DFT results

| Formula | Space group | Functional | Remark | Result |
|---|---|---|---|---|
| GeRe₂O₆ | P4₂/mnm | r²SCAN | - | maximum local moment m_max 0.81 μB; magnetization 0.00 T; energy of the lowest non-ferromagnetic order relative to the ferromagnetic state -165 meV per magnetic atom |
| NiPdO3 | C2/m | r2SCAN+U | - | maximum local moment m_max 1.68 μB; magnetization 0.00 T; energy of the lowest non-ferromagnetic order relative to the ferromagnetic state -19 meV per magnetic atom |
| Cs7B12H12 | Pm-3 | r²SCAN | the magnetic order is undecided | maximum local moment m_max 0.02 μB; magnetization 0.02 T; magnitude of the spin polarisation of the Fermi-level density of states 59 % |
| Dy₆BiO₁₂ | R3̄ | r²SCAN | 4f moments left out | maximum local moment m_max 0.40 μB |
| La8Cu7O19 | P-1 | r2SCAN+U | - | maximum local moment m_max 0.63 μB; magnetization 0.00 T; energy of the lowest non-ferromagnetic order relative to the ferromagnetic state -100 meV per magnetic atom |
| Sr₂CuO₂F₂ | I4/mmm | r2SCAN+U | - | maximum local moment m_max 0.54 μB; magnetization 0.00 T; energy of the lowest non-ferromagnetic order relative to the ferromagnetic state -134 meV per magnetic atom |
| MnNiAs | P6̄2m | r²SCAN | - | maximum local moment m_max 3.79 μB; magnetization 0.00 T; magnitude of the spin polarisation of the Fermi-level density of states 0.00 %; energy of the lowest non-ferromagnetic order relative to the ferromagnetic state -24 meV per magnetic atom |
| Ni₁₁O₁₂ | C2/m | r2SCAN+U | the magnetic order is undecided | maximum local moment m_max 1.66 μB; magnetization 0.11 T; magnitude of the spin polarisation of the Fermi-level density of states 100 %; energy of the lowest non-ferromagnetic order relative to the ferromagnetic state -65 meV per magnetic atom |